First-principles data

HSE06 hybrid DFT run on Au3 La4 Pb1 (Pmm2) finished: lowest zone-centre optic mode frequency (negative when imaginary) = 20.13 cm⁻¹
GW (G0W0 from HSE06) run on tetragonal AgInSe2, +2.4% uniaxial strain along [001], other dimensions held finished: calculated bandgap = 0.98 eV; vs observed: unstrained AgInSe2 (chalcopyrite, I-42d): band gap 1.2 eV (direct)
RPA@r2SCAN run on S1 Se1 Si1 (Ima2) finished: formation energy = -0.68 eV atom⁻¹
DFT-LDA run on Nb1 S2 Se4 Sn2 (P3m1), +1.2% biaxial strain in the (0001) plane finished: electronic DOS in a window of about ±0.2 eV centered on the Fermi energy = 0.623 states/eV per atom
GW (G0W0 from r2SCAN) run on Bi3 Sb1 Se2 Te4 (Pm), +2% biaxial strain in the (010) plane, other dimensions held finished: calculated Eg (direct) = 0.718 eV
MS2 run on Sn2GeSi (P-6m2) (remark: doubtful: it includes the strain energy of another functional's geometry) finished: formation energy = 0.10 eV atom⁻¹
HSE06 hybrid DFT run on CdO (Fm-3m), +2% biaxial strain in the (001) plane, other dimensions held (remark: doubtful) finished: calculated bandgap = 0.74 eV; vs observed: CdO (Fm-3m): optical gap 2.29 eV (polycrystal, direct, Burstein-shifted, electron concentration 0.9 to 1.6e20 cm-3, photocurrent quantum yield spectra)
r2SCAN+rVV10 run on orthorhombic GeS, +5.4% shear strain between [010] and [001] finished: E_onset (α = 10 μm⁻¹) = 2.125 eV, reflectivity R(λ = 589 nm) = 39.33 %, n at 589 nm = 4.321, n at 193 nm = 1.576, Im(ñ) at 193 nm = 2.751; vs observed: unstrained GeS (Pnma): refractive index 3.5 (single crystal, 298 K, zero-frequency limit, electronic part only)